First-principles data

Q: What does DFT-r2SCAN give for an O atom (bonded to 2 In and 1 Zn; to 4 In without the defect; 3.06 Å from the defect) at an O vacancy holding two H (charge 0; as two H on metals; the missing O was bonded to 4 In; nearest metals In at 1.7 Å, In at 2.4 Å, In at 2.4 Å, In at 2.8 Å and Zn at 3.7 Å) in amorphous In-Zn oxide (In:Zn = 2:1) (remark: such values missed their lab check; a learned potential made the glass; includes a lasting rearrangement of the glass)?
A: The quadrupole coupling C_Q of ¹⁷O is 3.39 MHz and the field-gradient asymmetry η is 0.55.

Q: What does LAK on r2SCAN geometries give for an O atom (bonded to 2 Ga and 1 Zn; 2.87 Å from the defect) at an O vacancy holding one H (charge +1; as H on metal; the missing O was bonded to 2 Ga and 1 Zn; nearest metals Ga at 1.8 Å, Ga at 1.9 Å, Zn at 2.2 Å, Ga at 2.9 Å and Zn at 3.4 Å) in amorphous oxide with a metal composition of In:Ga:Zn = 1:3:2 (remark: such values missed their lab check; a learned potential made the glass)?
A: The quadrupole coupling C_Q of ¹⁷O is 5.31 MHz.

Task: estimate the DFT-r2SCAN result for an O atom (bonded to 3 In; 3.37 Å from the defect) at an O vacancy holding one H (charge +1; as H on metal; the missing O was bonded to 4 In; nearest metals In at 2.0 Å, In at 2.4 Å, In at 2.5 Å, In at 2.6 Å and In at 3.4 Å) in In2O3 in the amorphous state (remark: such values missed their lab check; a learned potential made the glass).
Answer: quadrupole coupling C_Q of ¹⁷O 4.04 MHz and field-gradient asymmetry η 0.34

Task: estimate the HSE06 on r2SCAN geometries result for an O atom (bonded to 4 In; 3.89 Å from the defect) at interstitial H (charge +1; as a hydroxyl; nearest metals Zn at 2.3 Å, Zn at 2.4 Å, In at 2.7 Å, Zn at 2.9 Å and Zn at 3.2 Å) in amorphous In-Zn mixed oxide with a molar In-to-Zn ratio of 1:3 (remark: such values missed their lab check; a learned potential made the glass; includes a lasting rearrangement of the glass).
Answer: quadrupole coupling C_Q of ¹⁷O 2.42 MHz

Q: What does DFT-r2SCAN give for an O atom (bonded to 3 In and 1 Zn at 2.02 to 2.33 Å) in amorphous In-Ga-Zn oxide (In:Ga:Zn = 10:1:1) (defect-free, quenched sample 5) (remark: such values missed their lab check; a learned potential made the glass)?
A: The quadrupole coupling C_Q of ¹⁷O is 2.19 MHz and the field-gradient asymmetry η is 0.82.

Q: What does HSE06 on r2SCAN geometries give for an O atom (bonded to 2 Ga and 2 Zn at 1.87 to 2.25 Å) in amorphous Ga-Zn mixed oxide with a molar Ga-to-Zn ratio of 1:2 (undefected host, quenched structure no. 7) (remark: such values missed their lab check; a learned potential made the glass)?
A: The quadrupole coupling C_Q of ¹⁷O is -4.16 MHz.

Q: What does LAK on r2SCAN geometries give for an O atom (bonded to 1 In, 1 Ga and 2 Zn; 3.15 Å from the defect) at an O vacancy with one H 3.4 Å away (charge -1; as H on metal; the missing O was bonded to 2 In, 1 Ga and 1 Zn; the metals nearest to the vacant site are In at 1.9 Å, In at 1.9 Å, In at 2.5 Å, Zn at 2.5 Å and Ga at 3.3 Å) in amorphous oxide with a metal composition of In:Ga:Zn = 3:1:1 (remark: such values missed their lab check; a learned potential made the glass; metals trap two of the electrons, and in HSE06 such forms are almost never as stable as charge +1)?
A: The quadrupole coupling C_Q of ¹⁷O is 2.30 MHz.

Task: estimate the DFT-r2SCAN result for an O atom (bonded to 1 In, 1 Ga and 2 Zn at 1.91 to 2.20 Å) in amorphous oxide with a metal composition of In:Ga:Zn = 2:3:1 (undefected host, quenched structure no. 3) (remark: such values missed their lab check; a learned potential made the glass).
Answer: quadrupole coupling C_Q of ¹⁷O 2.32 MHz and field-gradient asymmetry η 0.37

Q: What does DFT-r2SCAN give for an O atom (bonded to 2 Ga and 1 Zn at 1.83 to 1.96 Å) (the higher in coupling of 2 such) in amorphous Ga-Zn mixed oxide with a molar Ga-to-Zn ratio of 2:1 (undefected host, quenched structure no. 8) (remark: such values missed their lab check; a learned potential made the glass)?
A: The quadrupole coupling C_Q of ¹⁷O is 5.52 MHz and the field-gradient asymmetry η is 0.72.

Q: What does HSE06 on r2SCAN geometries give for an O atom (bonded to 2 In, 1 Ga and 1 Zn at 1.81 to 2.47 Å) in amorphous oxide with a metal composition of In:Ga:Zn = 3:2:1 (undefected host, quenched structure no. 5) (remark: such values missed their lab check; a learned potential made the glass)?
A: The quadrupole coupling C_Q of ¹⁷O is 3.47 MHz.

Task: estimate the LAK on r2SCAN geometries result for an O atom (bonded to 2 Ga and 1 Zn; 3.54 Å from the defect) at interstitial H (charge -1; as H on metal; nearest metals Zn at 1.6 Å, Zn at 2.2 Å, Zn at 2.4 Å, Zn at 2.8 Å and Ga at 2.8 Å) in amorphous Ga-Zn oxide (Ga:Zn = 1:1) (remark: such values missed their lab check; a learned potential made the glass; usually not the lowest form at this charge; includes a lasting rearrangement of the glass).
Answer: quadrupole coupling C_Q of ¹⁷O 3.85 MHz

Task: estimate the DFT-r2SCAN result for an O atom (bonded to 1 In, 2 Ga and 1 Zn at 1.84 to 2.19 Å) in amorphous oxide with a metal composition of In:Ga:Zn = 1:3:6 (undefected host, quenched structure no. 6) (remark: such values missed their lab check; a learned potential made the glass).
Answer: quadrupole coupling C_Q of ¹⁷O 2.78 MHz and field-gradient asymmetry η 0.72